tetragonal Sc3CuAs2Te2 [No. 115] by SevenNet-l3i5 (machine-learned potential) -> C44 7.24 GPa, VRH Poisson's ratio 0.429, isotropic aggregate V_P 3.520 km/s, speed of sound (shear waves, polycrystal) 1.238 km/s, Debye temperature (elastic) 135.1 K
LaAgIn5 [P4/mmm] by SevenNet-l3i5 (machine-learned potential) -> C44 8.16 GPa, VRH Poisson's ratio 0.411, isotropic aggregate V_P 2.924 km/s, speed of sound (shear waves, polycrystal) 1.135 km/s, Debye temperature (elastic) 128.7 K
tetragonal ordered W0.375Mo0.625 [No. 115] by GGA-PBEsol -> C44 126.6 GPa, VRH Poisson's ratio 0.295, isotropic aggregate V_P 5.934 km/s, speed of sound (shear waves, polycrystal) 3.200 km/s, Debye temperature (elastic) 426.9 K
tetragonal PdV [No. 129] by PET-OMat-S (machine-learned potential) -> C44 48.25 GPa, VRH Poisson's ratio 0.428